First-principles data

Crystal; Space group; Case; Functional; Result
C6H2F4O2; P2_1/c, #14; at 3 GPa; HSE06+D3; "largest C–ligand distance in the first coordination shell 1.382 Å; volumetric change -12.87 %"
C13H10N4O5; C2, #5; biaxially strained by +3% in the (010) plane; HSE06+D3; "largest C–ligand distance in the first coordination shell 1.458 Å; out-of-plane strain normal to (010) -1.754 %"